amorphous InGaZnO4 quenched at 3 K/ps, O atom (bonded to 2 In and 1 Zn at 1.85 to 2.10 Å), melt-quench model no. 5, without defects by r2SCAN (remark: such values missed their lab check; a learned potential made the glass) -> C_Q(¹⁷O) 4.32 MHz, quadrupolar asymmetry 0.31